DFT results

HSE06 gives Ga on Al's site next to N on O's site in alpha-Al2O3 (R-3c) (charge +2, spin 1/2, about C1 symmetry, nucleus: O with 4 Al at 1.84 to 2.01 Å, 2.41 Å from the atom with the most spin) an isotropic ¹⁷O hyperfine coupling a of -14.4 MHz, an axial ¹⁷O hyperfine coupling b (A∥ = a + 2b) of -13.7 MHz, a quadrupole coupling eQVzz/h of ¹⁷O of 2.30 MHz, a field-gradient asymmetry η of 0.11, a net spin on the atom (in its Voronoi cell) of 0.075 electrons and a net s spin on the atom (in its PAW sphere) of 0.002 electrons. r2SCAN on HSE06 geometries gives interstitial N neighboring substitutional Ta on the Hf site in m-HfO₂ (charge +1, spin 1/2, about C1 symmetry, nucleus: O with 4 Hf at 2.13 to 2.29 Å, 2.79 Å from the atom with the most spin) (remark: this charge is never the stable one; in a test radical the isotropic part was over 25% off the all-electron value) an isotropic ¹⁷O hyperfine coupling a of -6.25 MHz and an axial ¹⁷O hyperfine coupling b (A∥ = a + 2b) of -2.37 MHz. HSE06 gives C on O's site next to Ga on Zr's site in monoclinic ZrO2 (P21/c) (charge +2, spin 1/2, on the O site with 3 Zr at a mean 2.09 Å, about C1 symmetry, nucleus: O with 1 C at 1.34 Å and 2 Zr at 2.18 to 2.22 Å, 1.34 Å from the atom with the most spin) an isotropic ¹⁷O hyperfine coupling a of -7.00 MHz, an axial ¹⁷O hyperfine coupling b (A∥ = a + 2b) of -14.2 MHz, a quadrupole coupling eQVzz/h of ¹⁷O of -6.96 MHz, a field-gradient asymmetry η of 0.80, a net spin on the atom (in its Voronoi cell) of 0.086 electrons and a net s spin on the atom (in its PAW sphere) of 0.001 electrons. DD-PBE0 on HSE06 geometries predicts that substitutional N on the O site neighboring substitutional Al on the Zr site in ordered Hf₀.₅Zr₀.₅O₂ (Pc, no. 7) (polar orthorhombic phase, Hf and Zr in alternate (001) planes, charge -1, spin 1/2, on the O site with 1 Hf and 2 Zr at a mean 2.11 Å, about C1 symmetry, nucleus: O with 2 Hf at 2.12 to 2.27 Å and 2 Zr at 2.14 to 2.28 Å, 2.91 Å from the atom with the most spin) has an isotropic ¹⁷O hyperfine coupling a of -6.49 MHz, an axial ¹⁷O hyperfine coupling b (A∥ = a + 2b) of -3.07 MHz, a quadrupole coupling eQVzz/h of ¹⁷O of -0.97 MHz and a net spin on the atom (in its Voronoi cell) of 0.019 electrons.